Calculated properties

Calculations on NbZrSi$_{2}$ in No. 47 (lattice parameters set to ZrHfSi$_{2}$ values) with optB88-vdW yield an average DOS within approximately ±0.2 eV of the Fermi level of 0.591 states/eV per atom and a Fermi-surface average of v$_{F}$ of 4.886 10⁵ m/s.

With PBE, we obtain for Na$_{6}$Cl$_{5}$Br in No. 65 (-1.5% biaxial (010) strain at constant perpendicular cell length) (remark: without LO-TO splitting) an ω$_{max}$(Γ) of 214 cm⁻¹.